Computed values

Within PBEsol on HSE06 geometries, Ga on As's site in zinc-blende GaAs (space group F-43m) (charge +1, spin 3/2, about Td symmetry, nucleus: As with 4 Ga at 2.45 Å, 6.95 Å from the atom with the most spin, mean of 12 alike) (remark: the ground state is unsure) is found to have a ⁷⁵As nuclear quadrupole coupling constant of 3.73 MHz and a local spin population from Voronoi analysis of 0.005 electrons.